First-principles data

According to optB86b-vdW, ordered Ta0.5Nb0.5W4Mo [Cm, #8] (remark: doubtful: it includes the strain energy of another functional's geometry) has an excess enthalpy over a mechanical mixture of Amm2 NbW4Mo and Amm2 TaW4Mo of -0.111 meV/atom.